Calculated properties

harmonic transition-state theory on optB88-vdW//rev-vdW-DF2 gives the reaction CH3CH2OH* → CH3CHOH* + H* on Ru(0001) precovered with 2.5 acac per nm² (1.59 nm² cell, acac: acetylacetonate) (remark: the same calculation in rev-vdW-DF2 missed its lab check on clean surfaces' barriers; any barrier to entering the layer is left out) a log10 γ (reaction probability per gas-phase collision with the surface, no blocking by the layer, 300 °C) of -3.5.